DFT-r2SCAN run on ruthenium interfacial diffusion at the coincidence-lattice interface of Cu(111) against Ti(0001), 4:3 interface supercell, azimuthal rotation 30°, misfit strain of -0.6% and -0.6% taken up by Ti (remark: this method missed its lab check; an idealized interface; metastable, as the host can rebuild around the defect; the defect probably lies lower away from the interface) finished: diffusion barrier of the Ru interstitial or interstitialcy along [-101] = 0.35 eV, diffusion barrier of the Ru interstitial or interstitialcy along [1-21] = 0.35 eV